{"formula": "RbInTe", "sg": "Cmcm, #63", "case": "in the unit cell of KInTe", "xc": "DFT-r2SCAN", "mean distance to the nearest neighbour [Å]": 3.128, "mean distance from the Rb site to its 8 nearest neighbours [Å]": 3.669}
{"formula": "CrVO4-type PVO₄", "sg": "Cmcm, #63", "case": "collinear uudd ordering", "xc": "DFT-HSE06", "magnetic moment [μB/atom]": 0.00}
{"formula": "Co₄RuNi", "sg": "P6̄m2, #187", "xc": "PBEsol+SOC", "magnetic moment [μB/atom]": 1.08}
{"formula": "Nb2ReS4Se2", "sg": "P3m1", "xc": "optB88-vdW", "remark": "doubtful", "magnetic moment [μB/atom]": 0.02}
{"formula": "ordered ZrS₀.₈Se₁.₂", "sg": "C2/m, #12", "xc": "r2SCAN+D3(BJ)", "volume [Å³/atom]": 24.5}
{"formula": "MnAg₃", "sg": "I4/mmm, #139", "xc": "DFT-HSE06", "remark": "not the ground state", "density of states within about 0.2 eV of the Fermi level [states/eV per atom]": 0.264, "spin polarisation near the Fermi level [%]": -14.04, "largest spin moment on one atom [μB]": 4.592}
{"formula": "Hf₅Pb", "sg": "Cmmm, #65", "xc": "PET-MAD-S 1.6 (machine-learned potential)", "volume [Å³/atom]": 22.3}
{"formula": "CrMn₂Al₅", "sg": "I4/mmm, #139", "xc": "DFT-r2SCAN", "remark": "doubtful", "formation energy [eV/atom]": -0.25}
{"formula": "TiTa₂Mo₅", "sg": "I4/mmm, #139", "xc": "HSE12", "calculated band gap [eV]": 0.00}
{"formula": "Al₂SnTe", "sg": "I4̄2d, #122", "case": "in the unit cell of Al₂SnSe", "xc": "DFT-PBEsol", "calculated smallest direct gap [eV]": 0.930}
{"formula": "Ag₆AsPS₈", "sg": "Pm, #6", "xc": "PET-OMAD-S (machine-learned potential)", "shear modulus (Hill average) [GPa]": 15.09, "Young's modulus (Hill average) [GPa]": 41.31, "Poisson's ratio (Hill average)": 0.368, "longitudinal speed of sound in a polycrystal [km/s]": 3.827, "transverse speed of sound in a polycrystal [km/s]": 1.747, "elastic Debye temperature [K]": 211.8}
{"formula": "C₄H₁₆Cl₄FeN₂", "sg": "P2₁/c, #14", "case": "at p = 2 GPa", "xc": "r2SCAN+D3(BJ)", "remark": "without LO-TO splitting", "highest zone-center phonon [cm-1]": 3345}
{"formula": "SrIn₂O₄", "sg": "Ama2, #40", "xc": "DFT-r2SCAN", "formation energy [eV/atom]": -2.03}
{"formula": "tetragonal zircon BiVO₄", "xc": "DFT-PBEsol", "bulk modulus [GPa]": 122, "experimental value": "BiVO4 (C2/c): bulk modulus 150 GPa"}
{"formula": "W₃GaC₂", "sg": "P6₃/mmc, #194", "case": "-1.6% biaxial strain parallel to (0001)", "xc": "TASK", "density of states within about 0.4 eV of the Fermi level [states/eV per atom]": 0.577}
{"formula": "PdCo₂Pt₅Ni₂", "sg": "P2/m, #10", "xc": "DFT-PBEsol", "mean distance from the Pd site to its 12 nearest neighbours [Å]": 2.697}
{"formula": "PtCoNi₂B₄", "sg": "Pm, #6", "xc": "PET-OMat-S (machine-learned potential)", "volume [Å³/atom]": 8.7}
{"formula": "La₄AlSbSe₂", "sg": "P2/m, #10", "xc": "AM05", "calculated band gap [eV]": 0.00}
{"formula": "In₂Au₂Sn", "sg": "P3m1, #156", "xc": "PET-MAD-S 1.6 (machine-learned potential)", "volume [Å³/atom]": 24.2}
{"formula": "U₂Co₃Si", "sg": "P6₃/mmc, #194", "case": "+3.6% biaxial strain parallel to (0001)", "xc": "BEEF-vdW", "magnetic moment [μB/atom]": 0.38}
{"formula": "Sr₂Cu₂CoO₂S₂", "sg": "I4/mmm, #139", "xc": "DFT-r2SCAN", "remark": "doubtful: the cells may be in different spin or electronic states, so their differences needn't come from the stated change", "magnetic moment [μB/atom]": 0.25}
{"formula": "YTaBi2O8", "sg": "Immm", "xc": "DFT (LDA)", "remark": "doubtful: it includes the strain energy of another functional's geometry", "energy relative to the Cmmm order [meV/atom]": 0.526}
{"formula": "Sr2GaNbO6", "sg": "I4/m", "xc": "DFT-PBEsol", "formation energy [eV/atom]": -2.83}
{"formula": "KCo₂S₂", "sg": "I4/mmm, #139", "xc": "WC", "remark": "doubtful: it includes the strain energy of another functional's geometry", "formation energy [eV/atom]": -0.58}